crystal  space group  system  functional  substitution energy E$_{sub}$ [eV]
trigonal silicon monotelluride (SiTe)  P-3m1  I$_{\mathrm{Te}}$ (site 3 of 3), 1 in 24  SCAN+rVV10  0.32